First-principles data

Ge-I, Bi on a lattice site paired with S on a lattice site (BiGe–SGe), at the measured lattice, charge +1, atom: S with 3 Ge at 2.40 Å, part of the defect by r2SCAN ΔSCF (remark: such values missed their lab check, which had only other elements; one k-point can split like atoms by about 0.3 eV) → S 2p XPS chemical shift vs. S on the Ge site (q = 0) 0.15 eV, S 2p initial-state CLS vs. S_Ge (q = 0) 0.14 eV, core-hole screening contribution to the S 2p binding-energy shift with respect to substitutional S_Ge with charge 0 0.01 eV
amorphous Ga-Zn-O with Ga:Zn = 1:5, O atom (bonded to 4 Zn; 3.15 Å from the defect) at an O vacancy holding one H (charge -1; as H on metal; the missing O was bonded to 4 Zn; nearest metals Zn at 1.6 Å, Zn at 1.8 Å, Zn at 2.1 Å, Zn at 2.3 Å and Zn at 3.1 Å) by r²SCAN (remark: not checked against measurements; a learned potential made the glass; it may ionize in a larger cell; metals trap two of the electrons, and in HSE06 such forms are almost never as stable as charge +1; without the cell's charged background, about 0.2 eV higher per unit of positive charge; with the core hole its sign may differ) → O 1s binding energy shift without final-state effects, relative to the O average in the defect-free film 0.41 eV, O 1s binding energy shift without final-state effects, relative to the same atom in the absence of the defect -0.13 eV
(-111) face of monoclinic-phase ZrO2 hydroxylated to 2.3 terminal and 2.3 bridging OH nm⁻² with 2.3 coadsorbed H2O nm⁻², C atom (in C2H6Ga; bonded to 3 H and Ga; one of 2 alike) of the adsorbed product of the step O-H* + GaMe3 → O-GaMe2* + CH4, at a coverage of 0.75/nm² by HSE06 ΔSCF on r2SCAN+rVV10 geometries (remark: not checked against measurements; the product may have lower forms) → shift in carbon 1s binding energy from that of carbon bonded to 3 H and Ga in trimethylgallium vapour -1.30 eV
3C-CSi in No. 216, substitutional Co impurity at the C site (CoC), q = +2, S = 1/2, Co displaced into an interstitial-vacancy-like configuration, defect density 1e20 cm⁻³, without electron-phonon scattering by r2SCAN + T-matrix and Boltzmann transport (remark: this method missed its lab check on dopants that give free carriers; the defect's scattering is probably a little low; leaves out scattering by the defect's spin or reorientation; rough, as a distortion around the defect is nearly unstable) → mean phonon-defect scattering rate at 2 THz (force-constant perturbation only) 2.4 ns⁻¹, mean phonon-defect scattering rate at 3 THz (force-constant perturbation only) 58 ns⁻¹, mean phonon-defect scattering rate at 4 THz (force-constant perturbation only) 190 ns⁻¹, mean phonon-defect scattering rate at 6 THz (force-constant perturbation only) 130 ns⁻¹, mean phonon-defect scattering rate at 8 THz (force-constant perturbation only) 150 ns⁻¹, mean phonon-defect scattering rate at 12 THz (force-constant perturbation only) 130 ns⁻¹